{"compound": "acac overlayer on the (321) face of molybdenum", "system": "1.67 nm² cell, acac: acetylacetonate", "method": "rev-vdW-DF2", "WF at 2.4 per nm² [eV]": 3.15, "average Bader charge per adsorbate at a coverage of 2.4 nm⁻² [e]": -1.34, "WF at 3.0 per nm² [eV]": 3.11, "average Bader charge per adsorbate at a coverage of 3.0 nm⁻² [e]": -1.40, "WF at 3.6 per nm² [eV]": 2.48, "average Bader charge per adsorbate at a coverage of 3.6 nm⁻² [e]": -1.39}